Crystal, Symmetry, Functional, Result, measured
Ge1 H1 Zr2, "I4/mcm, No. 140", r2SCAN, density 6.85 g/cm³; energy above competing phases -30 meV/atom; cohesive energy 5.23 eV/atom; states at Fermi level 0.46 per eV per atom, -
Fe1 Mn2 O6 V1, "R3, No. 146", r2SCAN+U, density 4.94 g/cm³; energy above competing phases 46 meV/atom, -
Mn3 O8 Ti3, "Imm2, No. 44", r2SCAN+U, density 4.44 g/cm³, -
InCrF3, P3121, r2SCAN+rVV10, density 4.99 g/cm³; energy above competing phases 187 meV/atom; cohesive energy 4.13 eV/atom, -
BaLa2S4, I-42d, r2SCAN+rVV10, density 5.09 g/cm³; energy above competing phases -12 meV/atom; cohesive energy 5.81 eV/atom, "BaLa2S4 (Th3P4 type, I-43d): density 5.09 g/cm³ (X-ray density)"
chalcopyrite LiGaTe₂, "I4̄2d, No. 122", r2SCAN, density 4.58 g/cm³; energy above competing phases -30 meV/atom; cohesive energy 2.98 eV/atom, -
Cd1 N2 Si1, "Pna2₁, No. 33", r2SCAN, density 5.90 g/cm³; energy above competing phases 17 meV/atom; cohesive energy 4.56 eV/atom, -
Ba1 Hg1 Se2, "Pnnm, No. 58", r2SCAN+rVV10, density 5.82 g/cm³; cohesive energy 3.40 eV/atom, -
C2 Ru1 U2, "I4/mmm, No. 139", r2SCAN, density 13.41 g/cm³; energy above competing phases -49 meV/atom; cohesive energy 6.82 eV/atom; states at Fermi level 0.52 per eV per atom, -
CeB3N4, P-62c, PBE, density 5.26 g/cm³; energy above competing phases 147 meV/atom; cohesive energy 6.69 eV/atom, -
CoRh2O4, Fd-3m, r2SCAN, density 7.11 g/cm³; cohesive energy 4.86 eV/atom, -
Ga2 Ni2 Ti1 V1, "P6₃/mmc, No. 194", PBE, density 7.33 g/cm³; energy above competing phases 48 meV/atom; cohesive energy 4.63 eV/atom; states at Fermi level 0.71 per eV per atom, -
PbVO3, P4mm, r2SCAN+rVV10, density 7.71 g/cm³; energy above competing phases 18 meV/atom; cohesive energy 5.49 eV/atom, -
LiBeSb, P63mc, r2SCAN, density 4.49 g/cm³; energy above competing phases 14 meV/atom, -
Co1 La2 Ni1 O6, "P2₁/c, No. 14", r2SCAN+U, density 7.11 g/cm³; energy above competing phases -13 meV/atom, -
As2 Cd1 La1, "P2₁/m, No. 11", r2SCAN+rVV10, density 6.96 g/cm³; energy above competing phases 114 meV/atom; cohesive energy 3.82 eV/atom; states at Fermi level 0.41 per eV per atom, -
Ba1 O4 Sb2, "P1̄, No. 2", r2SCAN+rVV10, density 6.01 g/cm³; cohesive energy 4.72 eV/atom, -
BaLaAgFeO5, Pmmm, r2SCAN+U, density 6.79 g/cm³; energy above competing phases 83 meV/atom, -
Cu1 K2 P1, "Cmcm, No. 63", r2SCAN, density 2.76 g/cm³; energy above competing phases -28 meV/atom; cohesive energy 2.68 eV/atom, -
F6 K1 Nb1, "Fm3̄m, No. 225", PBE, density 2.08 g/cm³; energy above competing phases -65 meV/atom; cohesive energy 5.04 eV/atom, -
Cd1 Co3 S4, "P4̄3m, No. 215", r2SCAN, density 4.38 g/cm³; energy above competing phases 48 meV/atom; cohesive energy 3.92 eV/atom, -
Ni2BeSi, Fm-3m, r2SCAN, density 6.55 g/cm³; energy above competing phases -26 meV/atom; cohesive energy 4.96 eV/atom; states at Fermi level 0.39 per eV per atom, -
Li1 Na1 O1, "P2₁3, No. 198", r2SCAN, density 2.25 g/cm³; energy above competing phases 37 meV/atom; cohesive energy 3.46 eV/atom, -
U3Pd3Ga8, C2/m, r2SCAN, density 10.18 g/cm³; energy above competing phases 28 meV/atom; cohesive energy 4.18 eV/atom; states at Fermi level 0.50 per eV per atom, -